TPSS predicts that Pd4CuAgSn2 (P4/nmm, No. 129) (remark: doubtful: it includes the strain energy of another functional's geometry) has a formation energy of -0.45 eV per atom. PET-OMAD-S+D3(BJ) (machine-learned potential) predicts that C5H4N2O2 (P21/m, No. 11) (under 2 GPa) has a lowest optical phonon at the zone centre (negative if imaginary) of 52.18 cm⁻¹. HSE06+D3(BJ) predicts that TiPt2Se3Te3 (P31m, No. 157) has a computed smallest direct gap of 0.472 eV. r²SCAN gives strontium tungsten oxide (I41/amd, No. 141) (fixed BaWO4 cell) a computed band gap of 4.94 eV. SevenNet-0 (machine-learned potential) gives VMnAl2 (P4/mmm, No. 123) a lowest optical phonon at the zone centre (negative if imaginary) of 130.0 cm⁻¹. r2SCAN+rVV10 gives AlBN2 (P-6m2, No. 187) a volume of 12.3 Å³ per atom. PET-OMat-S (machine-learned potential) gives Sc6HfGeN (F-43m, No. 216) a bulk modulus of 65 GPa. r2SCANh predicts that ordered Ni2Sn0.5Si0.5O4 (F-43m, No. 216) (parallel magnetic moments) has a largest spin moment on one atom of 1.695 μB. PBEsol gives layered perovskite strontium pyroniobate (Cmc21, No. 36) (-2% axial strain in the [100] direction) a computed band gap of 2.76 eV. Experiment gives unstrained Sr2Nb2O7 (layered perovskite, Cmc21) a band gap of 4.0 eV. HSE06 predicts that LaInHgS3 (Cmcm) (+0.5% uniaxial strain along [100]) has a computed band gap of 1.29 eV. M05-2X gives RbZn2Br5 (C2) (on the lattice of RbZn2I5) a computed smallest direct gap of 7.351 eV. PBEsol predicts that In4AlP2Sb3 (Imm2) has a shear modulus (Hill average) of 24.80 GPa, a Young's modulus (Hill average) of 64.29 GPa, a Poisson's ratio (Hill average) of 0.296, a Vickers hardness (empirical estimate) of 3.744 GPa, a longitudinal speed of sound in a polycrystal of 4.083 km/s and a transverse speed of sound in a polycrystal of 2.197 km/s.